Simulation summary

compound & space group & functional & result \\
\hline
strontium manganese mercury phosphide (SrMnHgP2) & P2_1/m, No. 11 & DFT (r2SCAN) & net magnetization 0.00 μB/atom \\
cadmium tin oxide (Cd2SnO4) & Pbam, No. 55 & r²SCAN+rVV10 with independent particles and HSE06's gap & independent-particle electronic dielectric constant 4.29; spread of the absorption onset energy E_onset between polarisations 0.41 eV; theoretical maximum solar cell efficiency for a film 500 nm thick 5.6 %; absorption coefficient at 589 nm 0.00 per μm \\